Compound & Symmetry & Case & Method & Remark & Result \\
\hline
non-crystalline SiO$_2$ with 4.1 surface OH groups per square nanometer & - & reaction O-H* + Hf(NMe2)4 → O-Hf(NMe2)3* + HNMe2 (Hf(NMe2)4 = tetrakis(dimethylamido)hafnium) at a full inhibitor layer of 1,2,4-triazole (bound by triazole + OH* → C2H2N3* + H2O; 3.4 per nm²), less one molecule per cell,, 1.45 nm² supercell & r2SCAN+rVV10 & not checked against measurements; one patch of a glass that a learned potential made; the slab has a lower form & energy of the adsorbed products relative to the separated reactants -1.66 eV; ΔE$_{rxn}$ (separated reactants → separated products) -1.28 eV \\
InGaZnO$_4$ & P2/m & N-on-O substitution, Ga and Zn ordered in rows, charge 0, spin 1/2, on the O site with 2 Ga and 2 Zn at a mean 2.03 Å, about Cs symmetry, nucleus: In with 6 O at 2.14 to 2.22 Å, 3.22 Å from the atom with the most spin & DFT-HSE06 & the isotropic part lacks core polarization & Fermi contact hyperfine parameter a of ¹¹⁵In -25.6 MHz; b(¹¹⁵In) (A∥ = a + 2b) -0.27 MHz \\
monoclinic HfO2 & P21/c & Sc on Hf's site, charge 0, spin 1/2, about C1 symmetry, nucleus: O with 3 Hf at 2.04 to 2.19 Å, 2.7 Å from the atom with the most spin & DFT-HSE06 & a lower, rearranged state exists; the sign means little, as η is near 1 & C$_Q$(¹⁷O) -1.48 MHz; electric field gradient asymmetry parameter 0.95 \\
free-standing (001) slab of polar orthorhombic (Pca21) ZrO$_2$ with 8 cation layers & - & uncapped film with its in-plane lattice relaxed, polar direction c, areas of the unrelaxed cut, sides named by that cut's polarization & r2SCAN+rVV10 & not checked against measurements; the film left that phase as it relaxed, and what it became depends on the search & average cation Bader charge in cation layer 7 (counted from the positive polar surface) 2.67 e; average cation Bader charge in cation layer 8 (counted from the positive polar surface) 2.61 e \\